Computed values

[r2SCAN meta-GGA] InAl3N4 (space group Pm): net magnetization = 0.00 μ_B/atom
[r2SCAN meta-GGA] Ac₃Mg₃Ni₂Zn (space group P6̄2m): net magnetization = 0.00 μ_B/atom
[r2SCAN meta-GGA] Ca₃Cu₂Si₂ (space group Imm2): net magnetization = 0.00 μ_B/atom
[DFT (PBE)] CsPt₂Zn (space group Cmmm): net magnetization = 0.00 μ_B/atom
[r2SCAN meta-GGA] BaSrMgGe₂ (space group Amm2): net magnetization = 0.00 μ_B/atom
[r2SCAN meta-GGA] ScSn₂ (space group I4₁/amd): net magnetization = 0.00 μ_B/atom
[r2SCAN meta-GGA] Ni₂ZnGe (space group P2₁): net magnetization = 0.00 μ_B/atom
[r2SCAN+rVV10] La₃Pt₂ (space group Pm3̄m): net magnetization = 0.00 μ_B/atom
[r2SCAN+rVV10] ErLuCl6 (space group C2) (remark: 4f moments left out): net magnetization = 0.00 μ_B/atom
[r2SCAN meta-GGA] RhPtGe₂ (space group Pmn2₁): net magnetization = 0.00 μ_B/atom
[r2SCAN meta-GGA] Ta (space group Im-3m): net magnetization = 0.00 μ_B/atom
[HSE06 hybrid DFT] Zn₃Be₂Se₅ (space group C2): net magnetization = 0.00 μ_B/atom
[DFT (PBEsol)] Ni₆SbTe₂ (space group I4mm): net magnetization = 0.00 μ_B/atom
[r2SCAN meta-GGA] PuNi3-type YNi₃: net magnetization = 0.17 μ_B/atom [experiment: saturation moment per atom 0.03 μB (magnetic measurement)]
[r2SCAN meta-GGA] Rb₄ThO₄ (space group P4̄2₁c): net magnetization = 0.00 μ_B/atom
[r2SCAN meta-GGA] Ca₃GeO₅ (space group P4/nmm): net magnetization = 0.00 μ_B/atom
[r2SCAN meta-GGA] Co₂VSi (space group F4̄3m) (remark: the magnetic order is undecided): net magnetization = 0.41 μ_B/atom
[DFT (PBE)] KLa₂Pa₂As₅ (space group R3̄m): net magnetization = 0.00 μ_B/atom
[r2SCAN+rVV10] β-Ti₆Sn₅ (remark: the magnetic order is undecided): net magnetization = 0.00 μ_B/atom
[r2SCAN meta-GGA] Sr₂BeGe₂O₇ (space group P4̄2₁m): net magnetization = 0.00 μ_B/atom
[r2SCAN+rVV10] ZrTiGe (space group I4/mmm): net magnetization = 0.00 μ_B/atom
[r2SCAN meta-GGA] Mg2HfTa6O11 (space group P-3m1): net magnetization = 0.00 μ_B/atom
[r2SCAN meta-GGA] Zr₃O₂N₂F₂ (space group P3̄m1): net magnetization = 0.00 μ_B/atom
[r2SCAN+rVV10] La₂Rh₃ (space group Cmce): net magnetization = 0.00 μ_B/atom